According to r2SCAN, Ni2PtFe [F222] has a volume of 12.2 Å3/atom.